First-principles data

When the (10-10) surface of HfTiSi (P-62m) (12.0 Å film) is calculated with PET-OMat-S (machine-learned potential), the surface energy is 2.15 J m⁻².
When the (100) surface of BaHAt (P4/nmm) (14.2 Å film) is calculated with r2SCAN, the surface energy is 0.37 J m⁻².